Calculated properties

When Mg2Se5Ti2 (#11) is calculated with r2SCAN+rVV10, the volume is 21.0 Å³ per atom. When Y2Mg2O5 (R-3m) is calculated with r²SCAN, the volume is 12.7 Å³ per atom. We ran r²SCAN on Co3Ga (#123) and found that its volume is 11.5 Å³ per atom. We ran r²SCAN on CuNi4Pd3 (#99) and found that its volume is 12.4 Å³ per atom.